[rVV10] tetragonal KO2 [I4/mmm]: formation energy = -1.04 eV/atom [lab value: formation enthalpy = -282.8 kJ/mol, or -0.9771 eV/atom (298 K)]